Computed values

Crystal & Space group & Method & Remark & Result \\
\hline
RaNbF$_{6}$ & No. 166 & DFT-r2SCAN & the magnetic order is undecided & magnetization M 0.12 Bohr magnetons per atom \\
Na$_{5}$YO$_{4}$ & No. 18 & DFT-r2SCAN & - & formation enthalpy -1.93 eV per atom \\
YCoGa & Pnma & DFT-r2SCAN & - & magnetization M 0.00 Bohr magnetons per atom \\
Tl$_{7}$Ni$_{2}$F$_{11}$ & No. 65 & r2SCAN+U & - & mass per unit volume 7.91 g/cm3; decomposition energy (negative if stable) 61 meV per atom \\